| formula | case | method | remark | result |
|---|---|---|---|---|
| m-ZrO$_2$ | Ge$_{Zr}$-Ga$_{Zr}$ associate, charge -1, atom: O with 1 Ge at 1.88 Å and 2 Zr at 2.20 to 2.22 Å, 1.9 Å from the defect | PBEsol ΔSCF on r2SCAN geometries | such values missed their lab check | O 1s BE shift referenced to the same crystallographic site in the pristine host -0.27 eV; O 1s core-level binding energy shift relative to the average over O sites in the perfect crystal -0.05 eV |
| a-GaZnO (Ga:Zn = 1:5) | O atom (neighbours Ga at 1.85 Å (which has 4 O), Zn at 1.94 Å (4 O), Zn at 1.99 Å (4 O); 2.36 Å from the defect) at an O vacancy (charge +2; the missing O was bonded to 1 Ga and 2 Zn; nearest metals Zn at 2.0 Å, Zn at 2.7 Å, Ga at 2.7 Å, Zn at 2.8 Å and Zn at 3.0 Å) | r2SCAN ΔSCF | not checked against measurements; a learned potential made the glass; includes a lasting rearrangement of the glass; without the cell's charged background, about 0.2 eV higher per unit of positive charge | O 1s core-level binding energy shift relative to the O average in the defect-free film 0.05 eV |
| baddeleyite-type HfO$_2$ | Li$_{i}$-Zr$_{Hf}$ associate, charge +1, atom: O with 1 Li at 1.81 Å, 2 Hf at 2.11 Å and 1 Zr at 2.18 Å, 1.8 Å from the defect | r2SCAN ΔSCF | such values missed their lab check | O 1s BE shift referenced to the same crystallographic site in the pristine host 0.42 eV; O 1s core-level binding energy shift relative to the average over O sites in the perfect crystal 0.18 eV; initial-state term of ΔE$_B$(O 1s) (defective minus perfect crystal, same site) 0.38 eV; screening contribution to the O 1s binding-energy shift with respect to the corresponding site in the pristine crystal 0.04 eV |
| a-InZnO (In:Zn = 1:5) | O atom (neighbours Zn at 1.96 Å (which has 4 O), Zn at 1.97 Å (4 O), Zn at 2.09 Å (5 O), In at 2.10 Å (5 O)), quenched sample no. 4, free of defects | r2SCAN ΔSCF | not checked against measurements; a learned potential made the glass | O 1s core-level binding energy shift relative to the O average in the defect-free film -0.41 eV |